DFT results

orthorhombic potassium aurate (KAuO2) in Cmcm, orthorhombic
functional: PBE+D3
remark: doubtful: the k-points may have missed a band edge, or a crossing of bands
average electron effective mass: 1.23 m_e

Mo2SeTe3, sheet, +1% uniaxial strain in its plane, at right angles to a shortest lattice vector
functional: PBEsol
unit-cell edge length a: 3.421 angstrom
cell parameter along the b axis: 5.990 angstrom
mean nearest-neighbor separation: 2.613 angstrom
thickness between the outermost atoms: 3.665 angstrom
distance from selenium to the closest atom in its first coordination shell: 2.528 angstrom
longest Se bond length in the first coordination shell: 2.531 angstrom